PBEsol run on Ni3Cu3Sn2 [Amm2], +0.75% biaxial strain in the (001) plane finished: length of lattice vector a = 4.278 Å, b-axis length = 5.396 Å, c = 9.117 Å, ρ_calc = 9.534 g/cc, nearest-neighbor distance averaged over all atoms = 2.543 Å, minimum first-shell distance around Sn = 2.619 Å
PBEsol run on rhombohedral Cd₄SrS₅ [R-3m] finished: length of lattice vector a = 3.921 Å, c = 47.26 Å, ρ_calc = 5.524 g/cc, nearest-neighbor distance averaged over all atoms = 2.737 Å, minimum first-shell distance around S = 2.706 Å, largest S–ligand distance in the first coordination shell = 2.904 Å